According to r2SCAN+rVV10, the band of the O-H stretch of OH bonded to Si (2 modes per cell) at the reacting site before the step O-H* + HfCp(NMe2)3 → O-Hf(C5H5)(NMe2)2* + HNMe2 on α-cristobalite SiO$_{2}$(101) surface with 4.9 single silanol groups per nm² (1.6 nm² cell) (remark: not checked against measurements) has an infrared intensity (per cell, field normal to the surface) of 7.8 km/mol. According to rev-vdW-DF2, the band of the umbrella of GeH3 bonded to Si (one mode per cell) at the reacting site after the step GeH4(g) → GeH3* + H* (at an adatom and the nearest rest atom (bare Si and bare Si)) on clean Si(111)-2×2 with adatoms (1.5 nm² cell) (remark: not checked against measurements; the product may have lower forms) has an infrared intensity (per cell, field normal to the surface) of 190 km/mol. At the PBEsol level, the band of the bend of NH bonded to two Si (the lower in wavenumber of 2 such; one mode per cell) at the reacting site after the step N-H* + SiH2I2 → N-SiH2I* + HI on β-Si$_{3}$N$_{4}$(0001) functionalized with NH$_{2}$ at 6.0/nm² and NH at 6.0/nm² (1.5 nm² cell) (remark: not checked against measurements; the product may have lower forms; rough, from few k-points) shows an infrared intensity (per cell, summed over both in-plane directions) of 200 km/mol. At the PBEsol level, the band of the Ge-O stretch of O bonded to Ge and Mo (mixed with the skeletal bend at Mo bonded to Cl and three O; one mode per cell) at the reacting site after the step O-H* + MoO2Cl2 → O-MoO2Cl* + HCl on OH/H-terminated Ge(100)-(2×1) (one of each per dimer, all OH on the same side of the dimer row) (1.3 nm² cell) (remark: not checked against measurements; the product may have lower forms) shows an infrared intensity (per cell, field normal to the surface) of 0.5 km/mol. At the rev-vdW-DF2 level, the band of the bend of NH bonded to Al and Mo (mixed with the antisymmetric Mo-O stretch of O bonded to Mo; one mode per cell) at the reacting site after the step N-H* + MoO2Cl2 → N-MoO2Cl* + HCl on AlN(10$\bar{1}$0) slab with a single H adsorbed on every top-layer N and a single NH$_{2}$ on every top-layer Al (0.9 nm² cell) (remark: not checked against measurements; the product may have lower forms) shows an infrared intensity (per cell, field normal to the surface) of 84 km/mol. At the r2SCAN+rVV10 level, the band of the in-plane vibration of H bonded to three Mo (mixed with the up-and-down vibration of H bonded to three Mo; the higher in wavenumber of 2 such; one mode per cell) at the reacting site before the step Br* + H* → HBr (earlier: HBr dissociates at a bond to H) on clean Mo(110) (1.1 nm² cell) (remark: not checked against measurements) shows an infrared intensity (per cell, field normal to the surface) of 0.4 km/mol. According to PBEsol, the band of the O-H stretch of hydrogen-bonded OH bonded to two Al and Hf (2 modes per cell) at the reacting site before the step O-HfCl3* + H2O → O-HfCl2(OH)* + HCl (earlier: HfCl4 binds at O-H and loses Cl as HCl) on OH-terminated α-Al$_{2}$O$_{3}$(0001) with 15.3 bridging OH nm⁻² (1.4 nm² cell) (remark: not checked against measurements) has an infrared intensity (per cell, field normal to the surface) of 15 km/mol. According to rev-vdW-DF2, the band of the Ga-O stretch of OH bonded to Ga (mixed with the torsion of OH bonded to Ga; motion of the slab's own bonds; 10 modes per cell) on (0001) surface of GaN with three quarters of the outermost gallium atoms bonded to OH and the remainder to H$_{2}$O (1.0 nm² cell) (remark: not checked against measurements; the slab has an unscreened polarization field) has an infrared intensity (per cell, field normal to the surface) of 130 km/mol. At the rev-vdW-DF2 level, the band of the bend of OH bonded to three Zn (the lower in wavenumber of 2 such; one mode per cell) at the reacting site before the step O-H* + SiMe3(NMe2) → O-SiMe3* + HNMe2 on hydroxylated wurtzite ZnO(0001), with 5.6 bridging OH per nm² (1.1 nm² cell) (remark: not checked against measurements; the slab has an unscreened polarization field; less sure, as it couples to atoms that were held) shows an infrared intensity (per cell, field normal to the surface) of 0.0 km/mol. According to PBEsol, the band of the bend of OH bonded to two Hf (the higher in wavenumber of 2 such; 2 modes per cell) at the reacting site before the step O-H* + HfCl4 → O-HfCl3* + HCl on hydroxylated ($\bar{1}$11)-oriented monoclinic HfO$_{2}$ surface with 2.3 × 10¹⁴ terminal and 2.3 × 10¹⁴ bridging OH per cm² (1.3 nm² cell) (remark: not checked against measurements) has an infrared intensity (per cell, field normal to the surface) of 0.7 km/mol.